## α-quartz SiO2 (P3221), C on Si's site, charge -1, spin 1/2, about C1 symmetry, nucleus: O with 1 C at 1.36 Å and 1 Si at 1.63 Å, 1.36 Å from the atom with the most spin, the lower in isotropic coupling's size of 2 such
HSE06 results
remark: this charge is never the stable one
¹⁷O principal hyperfine coupling constant (smallest in magnitude): 12.0 MHz
¹⁷O HFC principal value Aii (second largest in magnitude): 12.7 MHz
¹⁷O principal hyperfine coupling constant (largest in magnitude): -42.4 MHz
core correction A1c to the ¹⁷O Fermi-contact hyperfine coupling: 13.5 MHz